Calculated properties

Formula, System, Theory, Remark, Result
clean monoclinic HfO2(-111) surface, "surface Hf atom (bonded to 6 O, and to N of the adsorbate; 1.1 Å below the adsorbate-free surface's top heavy atom) beside intact adsorbed SiMe2(NMe2)2, adsorbed at an areal density of 0.76/nm²", r²SCAN ΔSCF on r²SCAN+rVV10 geometries, "its lab check passed, but had no case like this; its calibration, in a metal, may not carry over; at best metastable, as a reacted form is lower; less sure for a transition metal in a compound", BE(Hf 4f7/2) relative to E_vac of the surface prior to adsorption (single-line experimental calibration) 21.76 eV
α-cristobalite SiO2(101) surface with 4.9 single silanol groups per nm², "Hf atom (in C6H17HfN2O2; bonded to 2 N and 2 O, and to 2 O of the surface) of the adsorbed product of the step O-Hf(NEtMe)3* + H2O2 → O-Hf(NEtMe)2(OOH)* + HNEtMe (earlier: Hf(NEtMe)4 binds at O-H and loses NEtMe as HNEtMe), adsorbed at an areal density of 0.61/nm²", PBEsol ΔSCF on r²SCAN+rVV10 geometries, "its lab check passed, but had no case like this; its calibration, in a metal, may not carry over; the product may have lower forms; less sure for a transition metal in a compound", BE(Hf 4f7/2) relative to E_vac of the surface prior to adsorption (single-line experimental calibration) 20.87 eV
β-Si3N4(0001) with 6.0 OH and 6.0 NH per nm², "Hf atom (in C8H25HfN4; bonded to 4 N, and to O of the surface) of reacted Hf(NMe2)4 (turned into C8H25HfN4 (with H from the slab, on O)), coverage 0.67 per nm²", r²SCAN ΔSCF on r²SCAN+rVV10 geometries, "its lab check passed, but had no case like this; the surface is metastable, as it has a lower form; its calibration, in a metal, may not carry over; other products may be lower; less sure for a transition metal in a compound", BE(Hf 4f7/2) relative to E_vac of the surface prior to adsorption (single-line experimental calibration) 20.66 eV
hydroxylated MgO(111) surface with 13.1 bridging OH groups per nm², "Hf atom (in Cl3Hf; bonded to 3 Cl, and to 3 O of the surface) of the adsorbed product of the step O-H* + HfCl4 → O-HfCl3* + HCl, adsorbed at an areal density of 1.09/nm²", r²SCAN ΔSCF on r²SCAN+rVV10 geometries, "its lab check passed, but had no case like this; its calibration, in a metal, may not carry over; the product may have lower forms; less sure for a transition metal in a compound", BE(Hf 4f7/2) relative to E_vac of the surface prior to adsorption (single-line experimental calibration) 19.43 eV
"hydroxylated α-Al2O3(0001), with 15.3 bridging OH per nm²", "Hf atom (in Cl3Hf; bonded to 3 Cl, and to 3 O of the surface) of the adsorbed product of the step O-H* + HfCl4 → O-HfCl3* + HCl, coverage 0.73 per nm²", HSE06 ΔSCF on r²SCAN+rVV10 geometries, "its lab check passed, but had no case like this; its calibration, in a metal, may not carry over; the product may have lower forms; less sure for a transition metal in a compound", BE(Hf 4f7/2) relative to E_vac of the surface prior to adsorption (single-line experimental calibration) 21.08 eV
hydrogen-passivated Si(100)-2×1 surface with a single H on every dimer atom, "Hf atom (in C13H17HfO; bonded to O and 10 C, and to Si of the surface) of the adsorbed product of the step Si-H* + Hf(MeCp)2Me(OMe) → Si-Hf(MeCp)2(OMe)* + CH4, adsorbed at an areal density of 0.85/nm²", HSE06 ΔSCF on r²SCAN+rVV10 geometries, "its lab check passed, but had no case like this; its calibration, in a metal, may not carry over; the product may have lower forms; less sure for a transition metal in a compound", BE(Hf 4f7/2) relative to E_vac of the surface prior to adsorption (single-line experimental calibration) 20.35 eV
"p(2×1)-O/Mo(110) (0.5 ML, threefold hollow)", "Hf atom (bonded to 4 F, and to 2 O of the surface) of intact adsorbed HfF4, adsorbed at an areal density of 0.89/nm²", PBEsol ΔSCF on r²SCAN+rVV10 geometries, "its lab check passed, but had no case like this; its calibration, in a metal, may not carry over; less sure for a transition metal in a compound", "Hf 4f7/2 binding energy (referenced to the Fermi level, calibrated to one measured line) 16.71 eV"
amorphous InGaZnO4 with 6.9 OH groups/nm², "Hf atom (in Cl2Hf; bonded to 2 Cl, and to 2 O of the surface) of the adsorbed product of the step O-H* + O-HfCl3* → (O)2HfCl2* + HCl (earlier: HfCl4 binds at O-H and loses Cl as HCl), adsorbed at an areal density of 0.86/nm²", HSE06 ΔSCF on r²SCAN+rVV10 geometries, "its lab check passed, but had no case like this; one small patch, and a learned potential made the glass; the surface is metastable, as it has a lower form; its calibration, in a metal, may not carry over; the product may have lower forms; less sure for a transition metal in a compound", BE(Hf 4f7/2) relative to E_vac of the surface prior to adsorption (single-line experimental calibration) 20.91 eV
TiN(111) with a complete NH monolayer at the would-be N positions, "Hf atom (in Cl3Hf; bonded to 3 Cl, and to 3 N of the surface) of the adsorbed product of the step N-H* + HfCl4 → N-HfCl3* + HCl, adsorbed at an areal density of 1.08/nm²", r²SCAN ΔSCF on r²SCAN+rVV10 geometries, "its lab check passed, but had no case like this; an idealized termination; its calibration, in a metal, may not carry over; the product may have lower forms; less sure for a transition metal in a compound", "Hf 4f7/2 binding energy (referenced to the Fermi level, calibrated to one measured line) 16.22 eV"
"bare Ge(100), with buckled dimers (p(2×2))", "Hf atom (in Cl3Hf; bonded to 3 Cl, and to 2 Ge of the surface) of the adsorbed product of the step HfCl4 → HfCl3* + Cl*, coverage 0.78 per nm²", HSE06 ΔSCF on r²SCAN+rVV10 geometries, "its lab check passed, but had no case like this; its calibration, in a metal, may not carry over; the product may have lower forms; less sure, as electrons probably drifted into a level that the hole pulls down; less sure for a transition metal in a compound", BE(Hf 4f7/2) relative to E_vac of the surface prior to adsorption (single-line experimental calibration) 21.38 eV
bare W(110) surface, "Hf atom (in C10H10Hf; bonded to 8 C, and to 4 W of the surface) of reacted HfCp2Me2 (split into C10H10Hf (on W) and 2 × CH3 (on W)), adsorbed at an areal density of 0.88/nm²", r²SCAN ΔSCF on r²SCAN+rVV10 geometries, "its lab check passed, but had no case like this; its calibration, in a metal, may not carry over; other products may be lower; less sure for a transition metal in a compound", "Hf 4f7/2 binding energy (referenced to the Fermi level, calibrated to one measured line) 14.80 eV"
Si0.5Ge0.5(100)-2×1 with 1 ML of H (one on every dimer atom), "Hf atom (bonded to 4 Cl and H) of intact adsorbed HfCl4, adsorbed at an areal density of 0.82/nm²", HSE06 ΔSCF on r²SCAN+rVV10 geometries, "its lab check passed, but had no case like this; one random arrangement of the alloy; its calibration, in a metal, may not carry over; less sure, as electrons probably drifted into a level that the hole pulls down; less sure for a transition metal in a compound", BE(Hf 4f7/2) relative to E_vac of the surface prior to adsorption (single-line experimental calibration) 22.35 eV
bare Ru(0001), "Hf atom (in C13H17HfO; bonded to O and 10 C, and to 2 Ru of the surface) of reacted Hf(MeCp)2Me(OMe) (split into C13H17HfO (on Ru) and CH3 (on Ru)), coverage 0.63 per nm²", r²SCAN ΔSCF on r²SCAN+rVV10 geometries, "its lab check passed, but had no case like this; its calibration, in a metal, may not carry over; other products may be lower; less sure for a transition metal in a compound", "Hf 4f7/2 binding energy (referenced to the Fermi level, calibrated to one measured line) 15.78 eV"